Calculated properties

bare CoSi2(111), ending in a Si-Co-Si trilayer, Al atom (in CH3Al; bonded to C, and to 3 Si and 3 Co of the surface) of reacted AlHMe2 (split into CH3Al (on Co and Si), H (on Co and Si) and CH3 (on Si)), coverage 0.91 per nm²; PBEsol ΔSCF on r²SCAN+rVV10 geometries (remark: not checked against measurements; other products may be lower); core-level Al 2p3/2 binding-energy shift (relative to Al bonded to H and 2 C in gaseous AlHMe2, after adding the adsorbate-free surface's work function) -1.87 eV
gaseous SiF4(NH3)⁺, doublet, in loosely held pieces, cation of: amminetetrafluorosilicon; ωB97X-D3(BJ); shortest d(Si–F) 1.556 Å; Si–N separation 4.343 Å